compound, space group, case, method, remark, result
wurtzite Al₀.₇₅Sc₀.₂₅N with titanium substituted on 18.8% of cation sites and a compensating cation-vacancy concentration of 6.25% of cation sites, -, "zero stress, one Al₂₄Sc₁₂Ti₉N₄₈ special quasirandom structure (SQS)", HSE06, the same calculation in r2SCAN+rVV10 missed its lab check, εxx^∞ (x ⊥ c) 5.35; ion-clamped dielectric constant parallel to c 5.66
the gas-phase dissociation ReS2 → ReS + S, -, -, ωB97M-V//ωB97X-D3(BJ), not checked against measurements; a ground state's spin is unsure, bond cleavage energy at 0 K 4.99 eV
gaseous W(CO)4(NCMe), -, name: (acetonitrile)tetracarbonyltungsten, ωB97M-V without VV10//ωB97X-D3(BJ), not checked against measurements, average static electronic dipole polarizability 23.0 Å3
the gas-phase ion-pair formation e⁻ + LaCl2(OiPr) → LaCl2⁺ + OiPr⁻ + e⁻, -, -, ωB97M-V//ωB97X-D3(BJ), not checked against measurements, thermochemical reaction threshold ΔE(0 K) 9.25 eV
surface reaction Al(CH₃)I₂_ads → AlI₂_ads + CH₃_ads over Cu(111), -, -, harmonic transition-state theory on r2SCAN+rVV10//rev-vdW-DF2, the same calculation in rev-vdW-DF2 missed its lab check on barriers, "log10(kf/s⁻¹) at 200 °C -1.8; log10(kf/s⁻¹) at 300 °C 0.6; log10(kf/s⁻¹) at 400 °C 2.3; log10 of the reverse rate constant in s⁻¹ at 300 °C, per site at unit coverages 9.9; log10 of the probability of reaction per surface impingement from the gas at 300 °C 0.0"
dissociative electron capture by V(NH₂)₃ in the gas phase giving V(NH₂)₂ + NH₂⁻, -, -, ωB97M-V//ωB97X-D3(BJ), not checked against measurements, thermochemical reaction threshold ΔE(0 K) 2.73 eV
epsilon1-Cu₃Ge, -, in the setting with a < b, TASK, not checked against measurements, G/A (ballistic) across (111) 0.798 ×10¹⁵ S/m²; direction-averaged specific Sharvin conductance 0.791 ×10¹⁵ S/m²
LiAl, Fd-3m, Li-Al divacancy, r2SCAN, this method missed its lab check on diffusion in compounds; its lowest form is 2 × Li vacancy plus Li on Al's site; a lower path may exist, "migration barrier 1.33 eV; activation energy for migration, measured from the lowest-lying metastable configuration on the path 1.08 eV; transition-state energy referenced to the unreconstructed defect 0.93 eV"
the gas-phase reaction AlCl2(dmae) → AlCl2 + dmae, -, dmae: 2-dimethylaminoethoxo, a collision-limit estimate on ωB97M(2)//PBE0-D3(BJ), not checked against measurements, log10 of the upper limit to the high-pressure-limit rate constant (s⁻¹) at 200 °C -45.6; log10 of the upper limit to the high-pressure-limit rate constant (s⁻¹) at 300 °C -34.0; log10 of the upper limit to the high-pressure-limit rate constant (s⁻¹) at 400 °C -25.9
"Si₀.₅Ge₀.₅(100)-(2×1) surface, each dimer atom capped by one F", -, "etch step (*Si)SiF3 + *Ge-F → *Si + *Ge + SiF4(g) (SiF4 leaving, with a neighbour's F; once the site has reacted with 2 F2), starting site geometry: one Si bound to F (1.56 Å), F (1.59 Å), F (1.60 Å) and Si (2.34 Å), cell area: 1.22 nm²", r2SCAN+rVV10, one random arrangement of the alloy, ZPE correction to Ea -0.02 eV; ZPE(separated products) − ZPE(reactants) -0.02 eV
clean Si(001)-(2×1), -, "reaction Sn (adatom) + Si (top layer) → Sn (top layer) + Si (adatom) (an adatom's exchange into the top layer), 2.36 nm² surface cell", transition-state theory on rev-vdW-DF2//r2SCAN+rVV10, not checked against measurements; a bare dimer is flat rather than buckled in some state; a structure isn't fully relaxed; its electronic state is in doubt, log10 k (k in s⁻¹) at 400 °C 3.9; log10 k (k in s⁻¹) at 600 °C 6.0; log10 k (k in s⁻¹) at 800 °C 7.2; log10 k (k in s⁻¹) at 1000 °C 8.1
monoclinic HfO2, P21/c, "vacancy of Hf, net spin 1 μB at charge -1 and 0 μB at charge -2, in a metastable form at charge -2", HISS, one charge is never the lowest (negative U); one vibration describes it poorly; the host also self-traps holes; such values missed their lab check, emission FWHM at 0 K for hole capture in charge state -2 0.53 eV
amorphous AlN, -, "reaction Al-N + NH3 → Al-NH2 + H-N of one molecule with one Al-N bond, at one 1.86 Å bond picked for a low product, with the attacked Al bonded to 4 N, and the leaving N to 4 Al at angles of 94°, 101° and 139° to the bond", r2SCAN+rVV10, "barely checked against measurements; a learned potential made the glass; other bonds change too; probably about 0.2 eV too low, to judge by coupled cluster on molecules; the search is unsure in glasses with a metal; the attacked bond doesn't fully break; includes a lasting rearrangement of the glass", ETS (vs. free gas + empty glass) 0.71 eV
manganese cluster (n = 4) on a monolayer MoS₂ support, -, "lowest-lying isomer found, unreacted with the support", r2SCAN+rVV10, this method missed its lab check; rests on an intact structure that is metastable against reacting with the surface; its magnetic state differs between methods, "binding energy per atom relative to isolated adatoms (positive = bound) 0.73 eV; reaction energy for cluster(N) → cluster(N−1) + isolated adatom, all adsorbed 1.10 eV; Eb/n relative to isolated gas-phase atoms (positive = bound) 1.78 eV; dissociation energy into adsorbed 2-atom and 2-atom clusters 1.52 eV"
"Ge(100)-(2×1), with one OH and one H on each dimer, and every OH on the same side of the row", -, "B atom (in BCl2; bonded to 2 Cl, and to O of the surface) of the adsorbed product of the step O-H* + BCl3 → O-BCl2* + HCl, coverage 0.78 per nm²", r2SCAN+rVV10, the product may have lower forms, interatomic distance between bonded B and Cl atoms 1.77 Å; B–O(surf) bond length 1.32 Å; height above the topmost non-hydrogen atom of the adsorbate-free surface 0.7 Å
"CoCp(CO)2 adsorbed on dried amorphous SiO2, with strained, exposed Si and 1.4 free OH per nm²", -, "adsorbed as the whole molecule, 0.69 per square nanometre", r2SCAN+rVV10, "one small patch, and a learned potential made the glass; the surface is metastable, as it has a lower form; at best metastable, as a reacted form is lower in r2SCAN+rVV10", "adsorbate charge state from Bader charge analysis (net charge, electron gain negative) 0.28 e; change in vacuum level on adsorption -1.06 eV"
gas-phase reaction PbBr2 → PbBr + Br, -, -, PBE0-D3(BJ), spin-orbit coupling is treated only roughly, reaction enthalpy for bond cleavage at 298 K 278.9 kJ mol⁻¹; entropy of reaction at 298 K and 1 bar 113 J/(mol K)
SiH3SiHSiH3 adsorbed on Si-terminated C49-TiSi2(021) (axes a < c < b), -, -, rev-vdW-DF2, this method missed its lab check, formation energy relative to SiH₄(g) and H₂(g) -1.25 eV
amorphous In-Ga-O with In:Ga = 2:1, -, "108 O atoms, quenched, defect-free, sample ID 2", r2SCAN, not checked against measurements; a learned potential made the glass, site-to-site standard deviation of the initial-state oxygen 1s core-level shift 0.34 eV; most negative initial-state O 1s XPS chemical shift from the mean binding energy -0.81 eV; max. initial-state O 1s BE shift (vs. the mean of these O atoms) 0.73 eV
alpha-Si₃N₄, -, "substitutional gold impurity at the silicon site (AuSi), at the 6c position, 4 × N at ⟨d⟩ = 1.74 Å, Δμ = 0 for every species exchanged, relative to its elemental phase", rev-vdW-DF2 with HSE06 band edges, not checked against measurements, E_form (EF at midgap) 8.57 eV; favoured charge state with the Fermi energy at the middle of the band gap -2 e
"Hf₀.₅Zr₀.₅O₂:La (Pca2₁, 6.25% cation-site substitution, 1.56% of O sites vacant for charge balance)", -, "(111) layer under equibiaxial strain of +2%, one Hf₁₅Zr₁₅La₂O₆₃ special quasi-random cell, domain-wall-free switching through Pbcm with oxygen displaced across the cation layers", LDA, the same calculation in r2SCAN+rVV10 missed its lab check; real films switch at far lower fields, "intrinsic coercive field for forward switching, from the steepest slope of the energy path 19.3 MV/cm; intrinsic switching field from the maximum slope of the energy path, backward 17.4 MV/cm"
CoSi₂, -, "(221) slab, fluorite-type, no reconstruction, stoichiometric stepped surface with (111) terraces ending in a full Si-Co-Si layer, edge termination ranked most stable by PBEsol at the midpoint of the chemical potential range, minimum coordination number 6 (on Co)", LDA on rescaled PBEsol geometries, not checked against measurements, workfunction 5.2 eV
tetragonal (P42/nmc) ZrO2 with Y on 6.25% of the cation sites and compensating vacancies on 1.56% of the O sites, -, "clamped to the polar phase's (001) plane at -2% biaxial strain, in its own lowest orientation, one quasi-random Zr30Y2O63 cell", r2SCAN+rVV10, not checked against measurements, average high-frequency dielectric constant ε∞ 5.04
H interstitial in low-density amorphous InGaZnO₄ (5.53 g/cm³), -, 168-atom model no. 6, HISS, "a learned potential made the glass; the activation energy is too high, to judge by measurements", "long-range migration barrier from the lowest-energy site, charge state +1 1.49 eV"
N on O's site in amorphous In-Zn oxide (In:Zn = 1:2), -, "at an O site originally bonded to Zn at 2.02 Å, Zn at 2.04 Å, In at 2.09 Å, In at 2.16 Å", HSE06, "a learned potential made the glass; not checked against measurements, and a related check on crystals missed; the RPA puts such levels lower in energy; one site in one model", trap depth Ec − Et (+/−) 0.43 eV
extra gallium atom in a borosilicate glass with four B to 15 Si atoms, -, "q = +1 e, averaged over the simulation cells", DD-PBE0 on r2SCAN geometries, not checked against measurements; the glass is a bond-switching model; a lower path may be missing, ΔE‡ for 10 Å migration from the lowest-energy site 0.72 eV
tetragonal BaTiO3, P4mm, "As on O's site, on the 1b site with 2 Ti neighbours at a mean 2.05 Å", r2SCAN with HSE06 band edges, the perfect host is probably unstable at 0 K; a charge may not be stable; this method missed its lab check on levels, "zero-phonon energy for hole capture at a centre of charge -1 2.36 eV; dFC (hole capture, initial charge state -1) 0.68 eV; mean phonon energy Eph for capture of a hole by the -1 charge state 61 meV; S (Huang–Rhys, lower bound) for h⁺ capture at q = -1 11.1; ΔEb (classical, nonradiative hole capture, q = -1) 1.04 eV; emission FWHM at 300 K for hole capture in charge state -1 0.53 eV"
"TS2 (Zr(OH)₂F-OZr(OH)₃ + HF, Zr–O cleavage, ZrO₂ cluster model, aq.)", -, "3 further explicit waters, etchant at 1 mol/L, a path on which the metal first binds the new group; at this point: Zr-O breaks", B3LYP-D4/C-PCM, -, length of the Zr–O bond to the leaving group 3.067 Å; imaginary frequency magnitude 37 cm^-1
hydroxylated wurtzite ZnO(0001) (5.6 bridging OH/nm²), -, "C atom (in C6H6N; bonded to N and 2 C) of the adsorbed product of the step OH* + aniline → NHPh* + H2O, coverage 0.92 × 10¹⁴ cm⁻²", r2SCAN ΔSCF on r2SCAN+rVV10 geometries, not checked against measurements; the slab has an unscreened polarization field; the product may have lower forms, binding-energy shift ΔEb of the C 1s photoemission peak from that of C bound to N and 2 C in gaseous benzenamine -2.53 eV; initial-state part of the C 1s shift (relative to C bonded to N and 2 C in gaseous aniline) -1.22 eV; final-state (screening) part of the C 1s shift (relative to C bonded to N and 2 C in gaseous aniline) -1.31 eV
beta-SiC, -, "substitutional platinum impurity at the carbon site (PtC), net charge +1, 1 unpaired e⁻, 1E20 defects/cc, free-carrier scattering omitted", HSE06 (partly with r2SCAN force constants) + T-matrix and Boltzmann transport, "the same calculation in r2SCAN missed its lab check on dopants that give free carriers; the defect's scattering is probably a little low; leaves out scattering by the defect's spin or reorientation; from a small supercell, whose images affect the defect strongly", 200 K lattice thermal conductivity 179 W/mK; 400 K lattice thermal conductivity 136 W/mK; 600 K lattice thermal conductivity 107 W/mK
amorphous In-Ga-O with In:Ga = 1:2, -, "In atom (bonded to 5 O at 2.08 to 2.14 Å), quenched, defect-free, sample ID 2", LAK on r2SCAN geometries, "such values missed their lab check, which had only other elements; a learned potential made the glass", ¹¹⁵In quadrupolar coupling constant C_Q -148 MHz
adsorbate-free Al(111), -, "band of the Al-Cl stretch of Cl bonded to Al and Mo (mixed with the motion of the slab's own bonds; 3 modes per cell) at the reacting site after the step MoOCl4 → MoOCl3* + Cl*, cell area 1.1 nm²", PBEsol, such values missed their lab check in r2SCAN+rVV10; the product may have lower forms, intensity-weighted ⟨ν̃_harm⟩ 315 cm^-1